DFT results

Task: estimate the r2SCAN solubility by mass action in a pair-diffusion simulation result for 27 nm of Si with 4×10²⁰ cm⁻³ P on 1×10¹⁸ cm⁻³ B, after 0.007 s at 1250 °C.
Answer: active surface doping concentration 30.5 10¹⁹ cm⁻³

Q: What does r2SCAN solubility by mass action in a pair-diffusion simulation give for Si wafer with 1×10¹⁸ atoms/cm³ B in the bulk and 1×10²¹ atoms/cm³ As initially in the top 30 nm after a 1250 °C, 0.024 s drive-in at 0.8× the interstitial level?
A: The active surface doping concentration is 18.7 10¹⁹ cm⁻³.